DFT results

| Compound | Symmetry | Functional | Remark | Result |
|---|---|---|---|---|
| C24H24N10O8Zn | P-1 | hybrid DFT (HSE06) | - | computed least direct gap 3.30 eV; computed band gap with spin-orbit coupling 3.19 eV |
| VInLi2F6 | P1 | r2SCAN+U | - | computed least direct gap 1.79 eV |
| V2CrO5 | Cc | r2SCAN+U | - | computed least direct gap 0.58 eV |
| InRhSbO6 | P-31c | hybrid DFT (HSE06) | - | computed least direct gap 1.30 eV |
| ThH2Po | Pmmn | hybrid DFT (HSE06) | - | computed least direct gap 0.85 eV; computed band gap with spin-orbit coupling 0.47 eV; computed least direct gap with spin-orbit coupling 0.54 eV |
| PaPrBa2S6 | P21/c | r2SCAN+rVV10 | 4f levels left out | computed least direct gap 2.31 eV; computed band gap with spin-orbit coupling 2.04 eV; computed least direct gap with spin-orbit coupling 2.06 eV |
| CuTl2AsO4 | P21 | hybrid DFT (HSE06) | - | computed least direct gap 3.26 eV; computed band gap with spin-orbit coupling 2.74 eV; computed least direct gap with spin-orbit coupling 3.14 eV |
| C12H15N3S2 | Cc | hybrid DFT (HSE06) | - | computed least direct gap 3.85 eV; computed band gap with spin-orbit coupling 3.83 eV |